crystal; symmetry; case; method; remark; result
Hf0.5Zr0.5O2:Pb (Pca2₁, 3.12% cation-site substitution, 1.56% of O sites vacant for charge balance); -; unstressed, a single quasi-random Zr16Hf15PbO63 supercell, uniform P reversal in which polar and spacer layers trade places; r²SCAN; not checked against measurements; "ΔE(reversed − initial), same dopant site occupancy 23.1 meV per formula unit; P_s = ΔP/2 along the c axis 47.7 μC/cm²"
TS2 for Si–N bond cleavage in Si(NH2)2F–NHSiH3 (silicon nitride cluster model) by OH⁻ in water; -; "3 further explicit waters, etchant at 1 mol/L, associative path; at this point: H transfer"; ωB97M-V/SMD//B3LYP-D4; -; "Si–N(leaving group) Wiberg bond index 0.47; central Si atomic charge (IAO) 1.79 e; partial charge on the leaving nitrogen from intrinsic atomic orbital analysis -1.03 e"
layered hexagonal (held flat) AlN with Lu on 8.33% of the cation sites; -; clamped to the wurtzite phase's (0001) plane at +1% biaxial strain, one quasi-random Al44Lu4N48 cell; r2SCAN+rVV10; not checked against measurements; "lattice parameter a 3.188 angstrom; unit-cell dimension along the c axis 4.421 angstrom"
β-gallia; C2/m, monoclinic; Fe at the Ga position, gallium site having 6 oxygen neighbours, mean distance 2.00 Å, excess of spin-up over spin-down worth 5 μB at charge 0 and 4 μB at charge -1; r²SCAN; "one charge would lose its carrier to a band; this level is far from its measurements; such barriers missed their lab check, and real ones can be far lower"; classical thermal barrier for electron capture from the 1D configuration-coordinate model, starting charge state 0 0.24 eV